DFT results

Task: estimate the r²SCAN result for dzharkenite (iron diselenide).
Answer: clamped-ion dielectric permittivity ε(∞) 17.65, wavenumber of the softest optical phonon 148 cm⁻¹, highest Γ-point phonon frequency including LO–TO splitting 338 cm⁻¹, refractive index for light polarised along the slowest principal axis 4.20 and mean Born dynamical charge on Fe -3.81 e

Q: What does r²SCAN give for CaBe2(BO3)2 (P-1)?
A: The clamped-ion dielectric permittivity ε(∞) is 2.78, the lowest Γ-point optical vibrational wavenumber is 146 cm⁻¹ and the highest Γ-point phonon frequency including LO–TO splitting is 1492 cm⁻¹.

Q: What does r²SCAN give for K2TaSbO6 (R-3m)?
A: The clamped-ion dielectric permittivity ε(∞) is 4.35, the lowest Γ-point optical vibrational wavenumber is 131 cm⁻¹, the highest Γ-point phonon frequency including LO–TO splitting is 906 cm⁻¹ and the average polar-mode frequency ⟨ω⟩ is 209 cm⁻¹.

Task: estimate the HSE06 result for tetragonal BaO2 (I4/mmm).
Answer: clamped-ion dielectric permittivity ε(∞) 3.21, lowest Γ-point optical vibrational wavenumber 156 cm⁻¹ and highest Γ-point phonon frequency including LO–TO splitting 960 cm⁻¹

Task: estimate the r²SCAN result for cesium tribromide (CsBr3) (R-3m).
Answer: clamped-ion dielectric permittivity ε(∞) 3.52, lowest Γ-point optical vibrational wavenumber 51 cm⁻¹ and highest Γ-point phonon frequency including LO–TO splitting 232 cm⁻¹

Q: What does r²SCAN give for Na2CaSnTe4 (I-42m)?
A: The clamped-ion dielectric permittivity ε(∞) is 7.42.

Task: estimate the r²SCAN result for NaLiS2 (P63/mmc).
Answer: clamped-ion dielectric permittivity ε(∞) 3.90, lowest Γ-point optical vibrational wavenumber -53 cm⁻¹ and highest Γ-point phonon frequency including LO–TO splitting 487 cm⁻¹

Q: What does r²SCAN give for Rb2GeBr2Cl2 (I4/mmm)?
A: The clamped-ion dielectric permittivity ε(∞) is 4.78.